Compound & System & Theory & Remark & Product-state energy referenced to the isolated neutral passivated defect and gaseous H$_{2}$ [eV] \\
\hline
N dangling bond bonded to three Ga, close to the interface of Si$_{3}$N$_{4}$ on polar Al$_{0.25}$Ga$_{0.75}$N faces & 0.9 Å into the Al0.25Ga0.75N from interface 2, the N face, (000-1), of Al0.25Ga0.75N against Si3N4, total charge 0, reaction: N-H + H′2 → N-H′ + HH′ & r²SCAN & one path at one site in one model; an end point may not be fully relaxed; the path dips below its end; not checked against measurements & 0.83 \\